{"formula": "triclinic Y₇Ta₃O₁₈", "sg": "P-1", "xc": "r2SCANh", "electronic part of the relative permittivity (εel)": 4.21, "frequency of the lowest Γ-point optical mode [1/cm]": -175, "ω_max(Γ) with LO–TO splitting [1/cm]": 874}